Computed values

According to r2SCAN (VASP), Ru-site Be at the (111) ISF in Ru [Fm-3m] has a relaxation volume far from the fault of -2.9 Å^3.
According to hybrid DFT (HSE06), a pair made of a substitutional aluminum atom and iron in an interstitial position in diamond cubic Si (global-minimum configuration found for each charge state) has a relaxation volume in charge state +1 with the Fermi level at the valence band maximum of 11.4 Å^3, a relaxation volume (charge state +1, electron reservoir at the CBM) of 8.6 Å^3, a (dE_f/dε_∥)_min over orientations, (001) biaxial strain, tension positive, q = +1, EF = E_VBM of -89 meV/%, a biaxial strain coefficient of the defect formation energy ((001) plane, tensile positive), highest value over all orientations, charge state +1, Fermi energy at the valence-band edge of -85 meV/%, a rate of change of the formation energy with uniaxial-stress tensile strain along [110], q = +1, Fermi energy at the valence band edge, lowest value over orientations of -56 meV/% and a maximum strain derivative of the defect formation energy over orientations, uniaxial tension along [110], charge state +1, Fermi level at the VBM of -23 meV/%.